Calculated properties

MnPd8 (I4/mmm, no. 139), (110)-oriented surface, film thickness 11.6 Å
functional: WC
remark: doubtful: it includes the strain energy of another functional's geometry
surface energy γ: 1.88 J m⁻²

iron(II) diphosphate (Fe2P2O7) (C2/m, no. 12), (010)-oriented surface, film thickness 11.9 Å
functional: optPBE-vdW
remark: doubtful: it includes the strain energy of another functional's geometry
surface energy γ: 0.57 J m⁻²